formula & system & functional & shortest Ag-Mo distance [Å] & Bader charge of the Ag solute [e] & expansion normal to the boundary, relative to the clean one [Å] \\
\hline
Ag-decorated Σ9 (221)[1-10] symmetric tilt grain boundary in bcc Mo & dopant on Mo site, 1.12 dopant atoms/nm² & r²SCAN & 2.59 & -0.76 & 0.02 \\